crystal, space group, system, method, result
CrPtS4, P2/m, +0.75% uniaxial strain along [001], rev-vdW-DF2, longest S bond length in the first coordination shell 2.414 angstrom; avg. transverse strain ε_T -0.242 %
paraelectric SbSI, Pnma, -, r2SCAN+D3(BJ), longest S bond length in the first coordination shell 2.693 angstrom
Ba2 Ga1 S5 Y1, "Cmc21, #36", -1% (010) biaxial strain, GGA-PBEsol, longest S bond length in the first coordination shell 2.667 angstrom; ε_zz (z normal to the (010) plane) 1.260 %
S4 Ti1 W1, "Imma, #74", at 10 GPa, r²SCAN, longest S bond length in the first coordination shell 2.385 angstrom; ΔV/V -11.21 %
Fe1 S4 Ti2, "C2/m, #12", +1% (001) biaxial strain, GGA-PBEsol, longest S bond length in the first coordination shell 2.467 angstrom; ε_zz (z normal to the (001) plane) -0.600 %
O1 S1 Ta1, "Pmn21, #31", at 3 GPa, GGA-PBEsol, longest S bond length in the first coordination shell 2.521 angstrom; ΔV/V -2.655 %
ordered Cd0.25Zn0.75S0.875Se0.125, "Cm, #8", +0.75% (010) biaxial strain, GGA-PBEsol, longest S bond length in the first coordination shell 2.530 angstrom; ε_zz (z normal to the (010) plane) -0.676 %
ordered Cd0.5Zn0.5S, "Ima2, #46", -1.5% (100) biaxial strain, r²SCAN, longest S bond length in the first coordination shell 2.526 angstrom; ε_zz (z normal to the (100) plane) 1.456 %
S3 Sr2 Zn1, "Pnma, #62", -1.2% (001) biaxial strain, GGA-PBE, longest S bond length in the first coordination shell 2.403 angstrom; ε_zz (z normal to the (001) plane) 0.979 %
ordered GeS0.25Se0.75, "Pm, #6", -1.6% (001) biaxial strain, rev-vdW-DF2, longest S bond length in the first coordination shell 2.490 angstrom; ε_zz (z normal to the (001) plane) 0.518 %
S5 Ta1 V1, "Pm, #6", at 2.5 GPa, DFT-LDA, longest S bond length in the first coordination shell 2.363 angstrom; ΔV/V -4.331 %
Au3 Na1 S2, "C2/m, #12", at 1.5 GPa, r²SCAN, longest S bond length in the first coordination shell 2.346 angstrom; ΔV/V -5.625 %
ordered GeS0.5Te0.5, "Cm, #8", at 2 GPa, r²SCAN, longest S bond length in the first coordination shell 2.541 angstrom; ΔV/V -5.957 %
In2SeS, Pmn21, at 2 GPa, GGA-PBE, longest S bond length in the first coordination shell 2.609 angstrom; ΔV/V -9.732 %
Cu1 H2 Na1 S2, "Pccm, #49", -1% (010) biaxial strain, r²SCAN, longest S bond length in the first coordination shell 1.353 angstrom
NbMo2ReS8, Imm2, -0.75% biaxial strain in the (010) plane, PBE+D3(BJ), longest S bond length in the first coordination shell 2.441 angstrom; ε_zz (z normal to the (010) plane) 0.262 %
ordered AlTe0.5S0.5, "Fmmm, #69", at 2 GPa, r²SCAN, longest S bond length in the first coordination shell 2.248 angstrom; ΔV/V -6.691 %
Hf1 Pt1 S4, "P2/m, #10", -2% (100) biaxial strain, PBE+D3(BJ), longest S bond length in the first coordination shell 2.527 angstrom; ε_zz (z normal to the (100) plane) 1.707 %
ordered W0.75Mo0.25S0.75Se1.25, "Cm, #8", +1.6% (100) biaxial strain, PBE+D3(BJ), longest S bond length in the first coordination shell 2.429 angstrom; ε_zz (z normal to the (100) plane) -0.579 %
orthorhombic palladium disulfide, -, -1% (001) biaxial strain, rev-vdW-DF2, longest S bond length in the first coordination shell 2.340 angstrom; ε_zz (z normal to the (001) plane) 2.360 %
SnS, Imm2, +1.2% biaxial strain in the (010) plane, rev-vdW-DF2, longest S bond length in the first coordination shell 3.065 angstrom; ε_zz (z normal to the (010) plane) 0.135 %
ordered PdSe0.5S1.5, "Pc, #7", -0.8% (001) biaxial strain, rev-vdW-DF2, longest S bond length in the first coordination shell 2.341 angstrom; ε_zz (z normal to the (001) plane) 0.245 %
I3 S2 Sb1 Sn2, "Cmcm, #63", +3% (010) biaxial strain, rev-vdW-DF2, longest S bond length in the first coordination shell 2.902 angstrom; ε_zz (z normal to the (010) plane) -2.320 %
ordered SnS0.5Te0.25Se0.25, "Pm, #6", +1.2% (001) biaxial strain, rVV10, longest S bond length in the first coordination shell 2.735 angstrom; ε_zz (z normal to the (001) plane) -0.833 %